{"formula": "Al5NAs4", "sg": "R3m, no. 160", "xc": "DFT-PBEsol", "volume [Å3/atom]": 20.2}
{"formula": "ordered Mg0.75Zn0.25O", "sg": "Cmmm, no. 65", "case": "ε_biax = +1.2% in the (001) plane", "xc": "DFT-PBE", "volume [Å3/atom]": 9.9}